Crystal	Symmetry	System	Theory	Result	experimental value
MoCu<sub>2</sub>Al	No. 123	-	SevenNet-l3i5 (machine-learned potential)	elastic modulus C<sub>44</sub> 105.7 GPa; Poisson's ratio (Voigt–Reuss–Hill average) 0.318; longitudinal sound speed in the polycrystalline material 5.437 km s⁻¹; polycrystalline shear wave velocity 2.808 km s⁻¹; θ<sub>D</sub>^el 391.6 K	-
Mn3AuN	P-4m2	-	MS1	mean density of states in a window of roughly ±0.4 eV centred on E<sub>F</sub> 0.532 states/eV per atom; highest spin magnetic moment among all atomic sites 3.462 μ_B	-
NaI2	C2/m	-	r2SCAN meta-GGA	lowest optical phonon frequency at Γ (imaginary shown as negative) 27.22 cm^-1; ε<sub>∞</sub> (isotropic average) 4.324; orientationally averaged refractive index in the long-wavelength limit 2.079	-
Mg3ZnO4	Imm2	at 8 GPa	PET-OMat-S (machine-learned potential)	average lattice thermal conductivity at room temperature 28.42 W/mK; orientation-averaged phonon thermal conductivity at room temperature for isotopically pure material 29.70 W/mK	-
Cs<sub>2</sub>KLa<sub>3</sub>Se<sub>6</sub>	No. 12	-	r2SCAN meta-GGA	ε<sub>∞</sub> (isotropic average) 4.764; orientationally averaged refractive index in the long-wavelength limit 2.183	-
Y<sub>3</sub>Ag<sub>2</sub>AuCu<sub>3</sub>In<sub>3</sub>	No. 44	-	SOGGA	mean density of states in a window of roughly ±0.4 eV centred on E<sub>F</sub> 0.368 states/eV per atom; ΔH<sub>mix</sub> relative to YAgCuIn (F-43m) and YAuCuIn (F-43m) -0.247 meV per atom	-
MgAg<sub>2</sub>Al<sub>2</sub>	No. 12	-	r2SCAN+SOC	formation energy from the elements -0.08 eV atom⁻¹	-
AgCu2SbS4	I-42m	-	HSE06 hybrid DFT	calculated energy gap 0.57 eV	-
A15 Mo3Al	Pm-3n	-	r2SCAN meta-GGA	formation energy from the elements -0.26 eV atom⁻¹	-
Na<sub>3</sub>SH	No. 221	-	DFT-LDA	bulk modulus K 36 GPa	-
La<sub>2</sub>PtCu	No. 38	-	HSE06 hybrid DFT	lowest optical phonon frequency at Γ (imaginary shown as negative) 69.69 cm^-1	-
Bi<sub>2</sub>GeO<sub>5</sub>	No. 36	(100) plane strained biaxially by +1.5%	r2SCAN+D3(BJ)+SOC	calculated smallest direct gap 2.787 eV	Bi2GeO5 (orthorhombic, Cmc21): optical gap = 3.35 eV (powder, nanostructure, from absorption edge near 370 nm, nanosheet microflowers, UV-vis diffuse reflectance)